DFT results

- YMnNiGe2 (No. 119): DFT-PBEsol formation energy per atom -0.60 eV/atom